| crystal | system | functional | remark | electron affinity [eV] |
|---|---|---|---|---|
| ScSbSe2Te | two-dimensional crystal, +0.5% in-plane biaxial strain | PBE | doubtful | 4.94 |
| ZrSSe | two-dimensional crystal | HSEsol | - | 5.19 |
| BP | two-dimensional crystal | PBE | - | 4.22 |
| WMoS2Te2 | two-dimensional crystal | r2SCAN | - | 3.88 |
| SnPtS2Se2 | two-dimensional crystal, -1.2% in-plane biaxial strain | RPBE | doubtful | 4.76 |
| As | two-dimensional crystal | PBE+D3 | - | 3.61 |
| As2Se3 | sheet | PBE | - | 3.36 |
| WCrO6 | two-dimensional crystal | PBEsol | doubtful | 8.09 |
| HfZrS2Se2 | sheet, -1% biaxial strain in its plane | optB86b-vdW | - | 5.34 |
| CdI2 | two-dimensional crystal | PBE | - | 3.92 |
| MoTe2 | sheet | HSE06@PBE | - | 3.40 |
| BiSbTe3 | two-dimensional crystal, +3% in-plane biaxial strain | PBE+D3 | - | 4.86 |